Simulation summary

A surface Zn atom (bonded to H and 3 O; 1.1 Å below the adsorbate-free surface's top heavy atom) beside intact adsorbed SiH2I2 on bare amorphous InGaZnO4 substrate (coverage 0.86 per nm²) was studied in r2SCAN+rVV10 (remark: one small patch, and a learned potential made the glass; at best metastable, as a reacted form is lower), where its length of the Zn–H bond equals 1.68 Å, its Zn-O bond length (min) equals 1.82 Å and its longest Zn-O bond distance equals 2.16 Å.